Computed values

Crystal, Symmetry, Case, Theory, Linear thermal expansivity at 300 K by molecular dynamics using a universal machine-learned force field [ppm/K]
MgO2V, R-3m, temperature: 1600, "PET-OMat, by classical dynamics at 300 K", 15.7